formula & method & remark & Em(O_i) along [310] [eV] & Em(O_i) along [-130] [eV] \\
\hline
O diffusion along the Σ5 (001) twist grain boundary in bcc Mo & DFT (PBEsol) & the same calculation in r2SCAN missed its lab check & 1.02 & 1.02 \\